Calculated properties

Crystal	Space group	Case	Theory	Remark	Result
zinc-blende MgSe	-	(110) facet, 6.3 Å thin film	DFT (PBEsol)	-	γ$_{surf}$ 0.53 J/m²
BiSbSeTe$_{2}$	P2/m, monoclinic	2D form, 1L	optB88-vdW	-	valence band maximum below the vacuum level 5.39 eV
zirconium selenide (ZrSe$_{3}$)	P2$_{1}$/m, monoclinic	2D form, 1L	r2SCAN+D3(BJ)	-	valence band maximum below the vacuum level 5.62 eV
PtAl$_{2}$ intermetallic	-	slab model of the (110) surface, thickness ~8 Å, Ga replacing the outermost Al atoms	DFT (PBEsol)	-	E$_{vac}$ − E$_{F}$ 4.55 eV
chalcopyrite AlCuSe$_{2}$	I$\bar{4}$2d, tetragonal	neutral Cu interstitial, 32-atom supercell, elemental reference states	DFT (PBEsol)	-	formation energy 2.25 eV
tin germanide (SnGe$_{5}$)	Imm2, orthorhombic	(010) facet, 6.2-Å-thick slab passivated with hydrogen	DFT (PBEsol)	-	z$_{max}$ − z$_{min}$ of the non-H nuclei in the slab 4.197 Å; shortest distance between non-H atoms 2.437 Å
TiSiC$_{2}$	P3m1, trigonal	-	DFT (PBEsol)	-	unit-cell edge length a 3.171 Å; c-axis length 15.96 Å
α-cristobalite-like CO2	P41212	(100) surface, 9.9 Å film	PBE0@PBE	-	computed band gap E$_{g}$ 7.28 eV
Nb3Ga2	P4/mbm	Si substituting for Ga, 25% Si	DFT (PBEsol)	-	unit-cell edge length a 6.833 Å; c-axis length 3.476 Å; average nearest-neighbor distance at the 9-coordinate dopant site 2.616 Å; volume change per atom -1.278 %
cubic double perovskite TaAlSr$_{2}$O$_{6}$	-	neutral missing Sr atom, 40-atom supercell, elemental reference states	DFT (PBE)	-	formation energy 8.13 eV
titanium tantalum aluminum carbide (TiTaAlC)	P$\bar{3}$m1, trigonal	Zn substituting for Al, 1 of 8 replaced	DFT (PBEsol)	-	electronic density of states near the Fermi level (within about 0.4 eV) 0.346 states/eV per atom
B$_{2}$NP	P3m1, trigonal	-	DFT (PBE)	doubtful: it includes the strain energy of another functional's geometry	enthalpy of formation -0.25 eV atom⁻¹